{"compound": "the aqueous half-reaction [CeF2(H2O)6]²⁺ + e⁻ ⇌ [CeF2(H2O)6]⁺", "method": "ωB97M-V/SMD//B3LYP-D4 with 12 explicit outer waters", "remark": "the method's mean absolute error on like measurements is 0.19 V", "standard electrode potential vs SHE [V]": 1.83}
{"compound": "aqueous half-reaction [Co(C2H8N2)(H2O)4]³⁺ + e⁻ ⇌ [Co(C2H8N2)(H2O)4]²⁺", "system": "ligand, in any protonation state: ethylenediamine", "method": "PBE0-D3(BJ)/SMD//B3LYP-D4 with no outer waters and a literature proton hydration energy", "remark": "the same calculation in ωB97M-V/SMD missed its lab check; the method's mean absolute error on like measurements is 0.38 V", "standard electrode potential vs SHE [V]": 1.90}
{"compound": "aqueous half-reaction [CrO3Cl]⁻ + 2 H2O + 3 H⁺ + 3 e⁻ ⇌ [CrCl(OH)3(H2O)2]⁻", "method": "r2SCAN-D4/SMD//B3LYP-D4 with 12 explicit outer waters", "remark": "the method's mean absolute error on like measurements is 0.30 V", "standard electrode potential vs SHE [V]": 0.83}
{"compound": "aqueous half-reaction [CoF3(H2O)3] + e⁻ ⇌ [CoF3(H2O)2]⁻ + H2O", "method": "PBE0-D3(BJ)/SMD//B3LYP-D4 with no outer waters and a literature proton hydration energy", "remark": "the same calculation in ωB97M-V/SMD missed its lab check; the method's mean absolute error on like measurements is 0.38 V", "standard electrode potential vs SHE [V]": 1.60}
{"compound": "aqueous half-reaction [SnCl4(OH)2]²⁻ + 2 H⁺ + 2 e⁻ ⇌ [SnCl4]²⁻ + 2 H2O", "method": "ωB97M-V/C-PCM//B3LYP-D4 with no outer waters", "remark": "the same calculation in ωB97M-V/SMD missed its lab check", "standard electrode potential vs SHE [V]": 0.36}
{"compound": "aqueous half-reaction [VO(OH)(H2O)4]²⁺ + H⁺ + e⁻ ⇌ [VO(H2O)5]²⁺", "method": "ωB97M-V/C-PCM//B3LYP-D4 with no outer waters", "remark": "the same calculation in ωB97M-V/SMD missed its lab check", "standard electrode potential vs SHE [V]": 1.93}
{"compound": "aqueous half-reaction [Ni(OH)3(H2O)3] + e⁻ ⇌ [Ni(OH)3(H2O)3]⁻", "method": "PBE0-D3(BJ)/SMD//B3LYP-D4 with no outer waters and a literature proton hydration energy", "remark": "the same calculation in ωB97M-V/SMD missed its lab check; the method's mean absolute error on like measurements is 0.38 V", "standard electrode potential vs SHE [V]": 0.72}
{"compound": "aqueous half-reaction [MoO2(OH)2(H2O)] + e⁻ ⇌ [MoO(OH)4]⁻", "method": "LC-ωPBE-D3(BJ)/SMD//B3LYP-D4 with no outer waters and a literature proton hydration energy", "remark": "the same calculation in ωB97M-V/SMD missed its lab check; the method's mean absolute error on like measurements is 0.44 V", "standard electrode potential vs SHE [V]": 0.03}